Calculated properties

| compound | system | method | position of the highest occupied 4f level (r2SCAN+U) [eV] | bottom of the unoccupied 4f states (r2SCAN+U) [eV] |
|---|---|---|---|---|
| alpha-GdB₃O₆ | U: 5, valence: 3 | r²SCAN+U, with Gd³⁺ and U = 5 eV | -5.0 | 6.7 |